Relaxed structures from a DFT study of interstitial Cu at the As core of the perfect 60° dislocation in AlAs (F-43m)

They can include metastable forms and reference structures, such as a clean host or a free molecule. Learned potentials proposed many of the starting structures, and made any amorphous part.

The defect in the dipole's cell (Al288As288Cu, net moment 1 μB), relaxed in r2SCAN:
577
Lattice="18.933 -19.7561 -0.9002 22.6942 19.7561 0.4501 0 0 16.0645" pbc="T T T"
As 24.821 -0.428 -0.273
As 23.026 -3.704 -0.019
Al 18.338 -2.874 -0.031
Al 25.338 -2.859 -0.017
As 20.885 -6.991 0.146
Al 23.194 -6.167 0.118
As 16.092 -3.746 0.064
As 30.365 -3.42 0.134
As 20.664 -16.869 0.211
Al 23.033 -16.03 0.21
As 23.203 -13.563 0.231
Al 25.56 -12.764 0.244
As 25.621 -10.274 0.214
Al 20.939 -9.454 0.213
Al 27.964 -9.432 0.248
As 27.976 -6.915 0.175
Al 16.269 -6.195 0.217
Al 30.315 -5.98 0.231
Al 16.127 -16.06 0.269
As 16.287 -13.603 0.33
Al 18.588 -12.751 0.265
As 18.634 -10.291 0.264
Al 14.067 -9.501 0.389
As 14.012 -7.069 0.394
Al 11.629 -3.043 0.44
Al 32.916 -2.757 0.432
As 11.78 -10.311 0.519
As 11.143 -0.621 0.517
Al 9.459 -6.386 0.631
As 40.491 -0.438 0.605
Al 35.99 0.419 0.625
As 7.138 -7.059 0.738
As 33.613 -0.372 0.669
As 9.446 -3.992 0.758
As 36.518 2.846 0.785
Al 5.161 -2.84 0.894
Al 34.481 7.029 0.908
Al 32.172 3.933 0.965
As 32.165 6.339 1.019
As 5.751 -0.419 1.086
Al 8.175 0.386 1.142
Al 1.222 0.451 1.054
As 8.857 2.782 1.141
As 29.9 3.155 1.141
Al 29.842 10.28 1.119
As 11.332 6.027 1.236
Al 27.576 7.095 1.21
As 13.675 9.462 1.24
As 27.536 9.518 1.221
Al 11.365 3.492 1.271
As 25.327 6.186 1.312
Al 13.669 6.947 1.301
As 20.683 9.449 1.333
Al 16.025 10.28 1.308
Al 22.991 10.291 1.307
As 16.092 12.763 1.306
As 23.046 12.751 1.334
Al 18.451 13.569 1.349
Al 25.349 13.615 1.296
As 16.255 2.85 1.432
Al 25.469 3.736 1.373
As 18.414 6.156 1.371
Al 20.726 6.986 1.364
As 18.66 16.032 1.405
As 25.535 16.071 1.374
Al 21.033 16.885 1.415
As 23.22 2.861 1.466
Al 18.57 3.691 1.459
As 14.423 -0.523 1.556
Al 16.678 0.403 1.627
As 21.358 -0.438 1.712
As 28.258 -0.373 1.708
Al 23.626 0.422 1.698
Al 30.279 0.887 1.867
As 19.52 -3.713 2
As 26.623 -3.653 2.033
Al 21.803 -2.876 1.959
As 24.404 -6.974 2.14
Al 19.707 -6.17 2.146
Al 14.924 -2.93 2.058
Al 28.969 -2.753 2.072
Al 19.546 -16.034 2.227
Al 22.049 -12.738 2.24
As 22.107 -10.271 2.222
Al 24.436 -9.45 2.213
As 17.424 -7.014 2.225
Al 26.732 -6.13 2.162
As 17.219 -16.904 2.264
As 19.723 -13.573 2.266
As 29.125 -10.316 2.273
Al 17.489 -9.466 2.277
As 31.484 -6.884 2.267
Al 15.183 -12.754 2.351
As 15.204 -10.312 2.382
Al 12.866 -6.289 2.422
Al 33.869 -6.136 2.408
As 12.749 -3.867 2.42
As 34.042 -3.66 2.45
Al 10.628 -9.545 2.549
Al 36.475 -2.867 2.516
As 10.603 -7.138 2.612
As 37.052 -0.448 2.625
Al 39.413 0.419 2.62
Al 32.642 0.665 2.715
Al 6.047 -6.22 2.77
Al 8.435 -3.111 2.81
Al 35.499 3.765 2.814
As 6.127 -3.783 2.877
As 33.211 3.042 2.943
As 35.585 6.197 2.896
As 9.004 -0.737 3.133
As 2.303 -0.405 3.055
Al 4.674 0.45 3.092
As 5.241 2.879 3.115
Al 31.024 7.1 3.05
As 30.994 9.512 3.106
Al 7.669 3.645 3.15
Al 28.778 3.925 3.168
As 7.786 6.132 3.159
As 28.725 6.336 3.204
Al 10.159 6.917 3.227
Al 12.511 10.343 3.23
Al 26.408 10.323 3.243
As 12.668 2.743 3.302
As 14.887 6.136 3.328
Al 24.178 7.008 3.324
As 17.196 9.447 3.324
As 24.125 9.461 3.308
Al 19.527 10.272 3.341
As 26.436 12.762 3.289
As 26.612 2.903 3.384
Al 14.999 3.654 3.404
As 21.892 6.161 3.376
Al 17.222 6.972 3.367
As 19.595 12.738 3.354
Al 21.923 13.581 3.351
As 22.133 16.041 3.413
Al 24.467 16.921 3.396
Al 13.138 0.284 3.466
As 19.771 2.861 3.489
Al 22.056 3.704 3.461
As 17.883 -0.439 3.68
As 24.823 -0.428 3.742
Al 20.158 0.414 3.683
Al 27.06 0.485 3.675
As 23.026 -3.704 3.996
Al 18.337 -2.873 3.986
Al 25.338 -2.859 3.999
Al 23.195 -6.167 4.134
As 16.095 -3.748 4.085
As 20.664 -16.869 4.227
Al 23.033 -16.031 4.225
As 23.203 -13.563 4.248
As 25.621 -10.274 4.231
Al 20.939 -9.454 4.228
As 20.885 -6.991 4.161
As 27.976 -6.915 4.192
Al 16.269 -6.196 4.234
Al 30.315 -5.98 4.248
As 30.365 -3.42 4.151
Al 16.127 -16.061 4.284
As 16.288 -13.605 4.344
Al 18.588 -12.751 4.28
Al 25.56 -12.764 4.26
As 18.634 -10.291 4.279
Al 27.964 -9.432 4.264
Al 14.068 -9.504 4.406
As 14.014 -7.074 4.412
Al 11.625 -3.022 4.44
Al 32.916 -2.757 4.448
As 11.122 -0.64 4.376
As 11.78 -10.312 4.535
Al 9.458 -6.386 4.646
As 40.491 -0.438 4.62
Al 35.988 0.419 4.641
As 33.611 -0.372 4.685
As 7.138 -7.062 4.755
As 9.451 -3.999 4.772
As 36.518 2.846 4.801
Al 5.158 -2.84 4.909
Al 34.481 7.028 4.925
Al 32.172 3.932 4.982
As 32.164 6.338 5.035
As 5.743 -0.424 5.102
Al 8.17 0.355 5.117
Al 1.223 0.451 5.067
Al 29.841 10.278 5.136
As 8.853 2.765 5.155
As 29.901 3.152 5.157
Al 27.575 7.095 5.226
As 27.535 9.517 5.237
Al 11.357 3.476 5.276
As 11.331 6.019 5.25
As 25.326 6.185 5.328
Al 13.665 6.943 5.315
As 20.683 9.448 5.349
As 13.675 9.46 5.256
Al 16.024 10.279 5.323
Al 22.99 10.29 5.323
As 16.092 12.762 5.321
Al 25.348 13.614 5.312
As 16.253 2.848 5.446
Al 25.469 3.736 5.389
As 18.414 6.155 5.386
Al 20.725 6.985 5.38
As 23.046 12.75 5.35
Al 18.451 13.569 5.365
As 18.66 16.032 5.42
As 25.533 16.069 5.39
Al 21.033 16.885 5.429
As 23.22 2.861 5.482
Al 18.567 3.69 5.475
As 14.415 -0.523 5.555
Al 16.663 0.397 5.644
As 21.361 -0.438 5.726
As 28.257 -0.374 5.725
Al 23.627 0.422 5.713
Al 30.277 0.888 5.896
As 19.522 -3.714 6.014
As 26.623 -3.653 6.05
Al 21.804 -2.876 5.975
Al 14.919 -2.917 6.072
Al 28.969 -2.754 6.088
Al 19.545 -16.033 6.242
As 22.106 -10.27 6.239
Al 24.436 -9.45 6.229
As 17.427 -7.015 6.241
As 24.403 -6.974 6.157
Al 19.708 -6.17 6.161
Al 26.731 -6.13 6.178
As 17.218 -16.903 6.28
As 19.722 -13.573 6.282
Al 22.049 -12.737 6.256
As 29.125 -10.319 6.289
Al 17.49 -9.468 6.293
As 31.484 -6.885 6.283
Al 15.185 -12.76 6.366
As 15.208 -10.321 6.395
Al 12.864 -6.281 6.433
Al 33.868 -6.136 6.423
As 12.744 -3.86 6.422
As 34.041 -3.66 6.465
Al 36.474 -2.867 6.531
Al 10.629 -9.545 6.565
As 10.603 -7.139 6.628
As 37.051 -0.448 6.64
Al 39.411 0.42 6.634
Al 32.644 0.665 6.733
Al 6.048 -6.219 6.784
Al 8.44 -3.111 6.815
Al 35.5 3.763 6.83
As 6.13 -3.783 6.89
As 35.586 6.195 6.912
As 33.211 3.041 6.959
As 9.013 -0.738 7.124
As 2.298 -0.405 7.071
Al 4.668 0.45 7.101
As 5.24 2.878 7.13
Al 31.024 7.099 7.066
As 30.995 9.511 7.122
Al 7.67 3.639 7.157
Al 28.778 3.924 7.184
As 7.786 6.128 7.174
As 28.725 6.335 7.22
Al 10.159 6.913 7.239
Al 12.51 10.342 7.245
As 12.666 2.737 7.312
As 14.886 6.134 7.343
Al 24.178 7.008 7.34
As 17.195 9.447 7.339
As 24.125 9.461 7.324
Al 26.407 10.323 7.259
As 26.437 12.762 7.305
As 26.612 2.903 7.4
Al 14.997 3.651 7.416
As 21.892 6.161 7.392
Al 17.22 6.971 7.382
Al 19.526 10.271 7.356
As 19.594 12.737 7.37
Al 21.922 13.581 7.366
As 22.13 16.04 7.429
Al 24.463 16.921 7.41
Al 13.129 0.276 7.461
As 19.772 2.861 7.504
Al 22.056 3.704 7.477
As 17.893 -0.44 7.688
Al 20.164 0.415 7.696
Al 27.059 0.484 7.692
As 24.822 -0.429 7.759
As 23.026 -3.704 8.013
Al 18.339 -2.873 8
Al 25.337 -2.859 8.015
As 16.097 -3.747 8.096
As 20.663 -16.869 8.243
Al 23.032 -16.03 8.237
As 25.621 -10.275 8.246
Al 20.938 -9.454 8.245
As 20.884 -6.99 8.178
As 27.976 -6.916 8.208
Al 16.271 -6.195 8.248
Al 23.194 -6.167 8.15
As 30.365 -3.421 8.167
Al 16.127 -16.06 8.302
As 23.202 -13.562 8.263
Al 18.587 -12.751 8.297
Al 25.561 -12.766 8.274
As 18.633 -10.291 8.297
Al 27.964 -9.434 8.28
Al 30.314 -5.981 8.264
As 16.287 -13.603 8.364
Al 14.071 -9.515 8.415
As 14.021 -7.089 8.411
Al 11.627 -3.023 8.443
As 11.116 -0.64 8.387
Al 32.916 -2.757 8.465
As 11.78 -10.315 8.55
As 40.486 -0.438 8.635
Al 9.458 -6.387 8.661
As 33.613 -0.372 8.703
Al 35.99 0.419 8.658
As 7.139 -7.063 8.769
As 9.452 -3.997 8.785
As 36.518 2.846 8.818
Al 5.153 -2.842 8.916
Al 34.48 7.025 8.94
Al 32.172 3.93 8.998
As 5.735 -0.425 9.112
Al 8.162 0.35 9.097
Al 1.215 0.452 9.079
As 32.164 6.336 9.051
As 8.852 2.76 9.168
As 29.901 3.151 9.173
Al 27.575 7.094 9.241
Al 29.841 10.277 9.151
Al 11.354 3.474 9.279
As 11.332 6.016 9.266
As 25.326 6.185 9.344
Al 13.666 6.943 9.329
As 13.674 9.459 9.271
As 27.535 9.517 9.253
Al 16.024 10.279 9.339
Al 22.99 10.29 9.339
As 16.091 12.762 9.337
Al 25.347 13.613 9.326
Al 25.469 3.735 9.405
As 18.414 6.156 9.402
Al 20.726 6.986 9.396
As 20.683 9.448 9.365
As 23.044 12.75 9.366
Al 18.45 13.568 9.38
As 18.659 16.032 9.436
As 25.529 16.068 9.404
Al 21.031 16.885 9.445
As 16.255 2.848 9.46
As 23.22 2.86 9.498
Al 18.569 3.691 9.489
As 14.436 -0.521 9.556
Al 16.681 0.397 9.65
As 21.361 -0.438 9.742
As 28.257 -0.374 9.742
Al 23.627 0.422 9.729
Al 30.277 0.886 9.912
As 19.521 -3.713 10.032
Al 21.804 -2.876 9.992
As 26.623 -3.653 10.066
Al 14.932 -2.917 10.087
Al 28.969 -2.754 10.104
Al 24.436 -9.451 10.245
As 24.403 -6.975 10.173
Al 19.707 -6.169 10.179
Al 26.731 -6.13 10.194
As 17.219 -16.904 10.297
Al 19.545 -16.034 10.259
As 19.723 -13.573 10.298
Al 22.049 -12.738 10.272
As 22.106 -10.27 10.255
As 29.125 -10.32 10.305
Al 17.488 -9.466 10.31
As 17.424 -7.013 10.259
As 31.484 -6.886 10.299
Al 15.183 -12.754 10.386
As 15.204 -10.312 10.417
Al 12.877 -6.318 10.434
Al 33.868 -6.136 10.439
As 12.771 -3.905 10.398
As 34.042 -3.661 10.482
Al 36.475 -2.867 10.548
Al 10.627 -9.551 10.58
As 10.605 -7.144 10.64
As 37.053 -0.448 10.658
Al 39.413 0.419 10.653
Al 32.644 0.664 10.75
Al 6.044 -6.226 10.798
Al 8.424 -3.125 10.819
Al 35.499 3.764 10.847
As 6.117 -3.787 10.903
As 35.585 6.197 10.929
As 33.211 3.042 10.976
As 2.288 -0.405 11.083
Al 4.65 0.457 11.101
As 5.238 2.88 11.144
Al 31.023 7.097 11.082
As 30.993 9.509 11.137
As 8.932 -0.727 11.152
Al 7.669 3.638 11.168
Al 28.777 3.924 11.2
As 7.786 6.126 11.19
As 28.724 6.334 11.236
As 12.671 2.768 11.336
Al 10.159 6.911 11.253
As 24.124 9.46 11.34
Al 12.51 10.342 11.26
Al 26.406 10.321 11.274
As 26.433 12.76 11.32
As 26.611 2.902 11.416
Al 15.014 3.666 11.434
As 14.89 6.144 11.359
As 21.892 6.161 11.408
Al 17.225 6.975 11.398
Al 24.178 7.007 11.355
As 17.197 9.449 11.355
Al 19.528 10.273 11.373
As 19.594 12.738 11.386
Al 21.921 13.581 11.382
As 22.129 16.04 11.445
Al 24.461 16.92 11.424
Al 13.247 0.355 11.474
As 19.772 2.862 11.519
Al 22.057 3.704 11.493
As 17.892 -0.439 11.705
Al 20.165 0.416 11.714
Al 27.059 0.483 11.708
As 24.821 -0.429 11.775
As 23.026 -3.704 12.029
Al 18.34 -2.871 12.018
Al 25.337 -2.86 12.031
As 11.196 -0.769 12.038
As 16.095 -3.745 12.116
As 20.884 -6.991 12.194
As 27.976 -6.916 12.224
Al 23.194 -6.167 12.166
As 30.365 -3.421 12.183
As 20.664 -16.869 12.26
Al 16.127 -16.06 12.318
Al 23.032 -16.031 12.255
As 23.202 -13.563 12.28
Al 18.587 -12.751 12.313
Al 25.56 -12.766 12.29
As 18.633 -10.291 12.313
As 25.621 -10.275 12.262
Al 20.939 -9.454 12.261
Al 27.964 -9.433 12.295
Al 16.268 -6.194 12.267
Al 30.315 -5.981 12.28
As 16.287 -13.603 12.379
Al 14.068 -9.501 12.441
As 14.012 -7.069 12.446
Al 11.641 -3.14 12.416
Al 32.916 -2.757 12.481
As 11.78 -10.312 12.568
Al 9.454 -6.4 12.673
As 33.614 -0.373 12.719
As 40.491 -0.438 12.654
Al 35.99 0.419 12.674
As 7.133 -7.067 12.784
As 9.437 -4.008 12.791
As 36.518 2.846 12.834
Al 5.148 -2.849 12.932
Al 32.172 3.932 13.014
Al 34.481 7.028 12.957
As 5.699 -0.423 13.118
Al 8.096 0.376 13.141
Al 1.222 0.451 13.102
As 32.164 6.338 13.068
As 8.849 2.763 13.188
As 29.9 3.154 13.19
Al 29.84 10.273 13.166
Al 11.361 3.483 13.315
As 11.331 6.02 13.284
Al 13.668 6.945 13.348
Al 27.574 7.093 13.258
As 13.674 9.461 13.288
As 27.533 9.515 13.269
Al 25.345 13.612 13.342
Al 25.469 3.735 13.421
As 18.416 6.157 13.418
As 25.326 6.184 13.36
Al 20.727 6.986 13.412
As 20.683 9.449 13.381
Al 16.025 10.279 13.356
Al 22.99 10.29 13.355
As 23.044 12.75 13.382
As 16.092 12.762 13.354
Al 18.451 13.569 13.397
As 25.524 16.068 13.421
As 16.259 2.851 13.479
As 23.219 2.86 13.514
Al 18.573 3.693 13.506
As 18.66 16.032 13.453
Al 21.033 16.885 13.463
As 14.425 -0.508 13.592
Al 16.686 0.401 13.67
Al 23.626 0.422 13.746
As 21.36 -0.438 13.76
As 28.257 -0.374 13.757
Al 30.278 0.886 13.918
As 19.522 -3.713 14.049
Al 21.804 -2.876 14.008
As 26.623 -3.653 14.082
Al 14.928 -2.912 14.101
Al 28.969 -2.754 14.12
As 24.403 -6.975 14.189
Al 19.707 -6.17 14.195
Al 26.731 -6.13 14.21
As 17.219 -16.904 14.313
Al 19.545 -16.034 14.276
As 19.723 -13.573 14.314
Al 22.049 -12.738 14.288
As 22.107 -10.271 14.271
As 29.125 -10.317 14.321
Al 17.489 -9.467 14.326
Al 24.436 -9.451 14.261
As 17.425 -7.014 14.274
As 31.484 -6.885 14.316
Cu 11.054 -0.529 14.292
Al 15.183 -12.755 14.401
As 15.205 -10.313 14.433
Al 12.864 -6.276 14.471
Al 33.869 -6.136 14.456
As 12.742 -3.842 14.459
As 34.042 -3.661 14.498
Al 10.629 -9.543 14.597
Al 36.475 -2.867 14.564
As 10.603 -7.134 14.66
As 37.053 -0.448 14.674
Al 39.414 0.419 14.669
Al 6.042 -6.229 14.816
Al 8.426 -3.152 14.843
Al 32.642 0.664 14.764
As 6.114 -3.79 14.92
Al 35.499 3.764 14.863
As 35.585 6.197 14.945
As 33.21 3.041 14.992
As 2.299 -0.405 15.106
Al 4.668 0.454 15.144
Al 31.024 7.101 15.099
As 8.868 -0.743 15.177
As 5.24 2.88 15.162
Al 7.667 3.643 15.191
Al 28.777 3.926 15.216
As 7.786 6.13 15.206
As 30.995 9.514 15.155
As 28.725 6.337 15.252
Al 10.159 6.916 15.273
Al 12.511 10.343 15.278
Al 26.406 10.32 15.291
As 26.432 12.759 15.337
As 12.675 2.761 15.36
As 26.612 2.903 15.433
As 14.89 6.144 15.377
As 21.892 6.16 15.425
Al 17.225 6.976 15.415
Al 24.178 7.007 15.372
As 17.197 9.45 15.372
As 24.124 9.459 15.357
Al 19.528 10.273 15.389
As 19.595 12.739 15.403
Al 21.923 13.581 15.399
Al 24.464 16.921 15.445
Al 13.201 0.325 15.541
As 19.772 2.861 15.537
Al 15.012 3.665 15.452
Al 22.057 3.704 15.51
As 22.132 16.041 15.462
As 17.887 -0.439 15.726
Al 20.162 0.415 15.731
Al 27.059 0.485 15.724
